First-principles data

LDA gives Ni₆FeMn in Cmmm, no. 65 ((001) biaxial strain, ε = +3%) a net magnetic moment of 1.16 μB per atom.
LDA gives AlMn₆Si in Pm-3, no. 200 (remark: doubtful) a net magnetic moment of 0.26 μB per atom.